First-principles data

[LDA on r2SCAN+rVV10 geometries] a free-standing (-111) film of 6 cation layers cut from monoclinic (P21/c) Hf0.5Zr0.5O2, Hf and Zr in alternate planes, bare, doped with 1 Ca for Hf and 1 O vacancy per 44 Å² cell, dopants in the second cation layer (remark: not checked against measurements; includes a move of the O vacancy to the surface): solution energy per Ca from rock-salt (B1) CaO, precipitating monoclinic HfO2 = 0.455 eV per Ca, Δ(E_vac,near − E_vac,far) on doping (faces near to and far from the dopants) = -0.68 eV
[RPBE on rescaled r2SCAN geometries] cubic rhodium metal (Rh) [#225], cleavage fracture on a (111) plane decorated with Y_Rh substitutional defects, 4.0 Y atoms/nm² (1 per 4 primitive surface cells), charge-neutral supercell, cleaved between atomic layers 2.19 Å apart (remark: not checked against measurements; may be of another magnetic state): relaxed work of separation W_sep (both surfaces combined) = 2.94 J/m2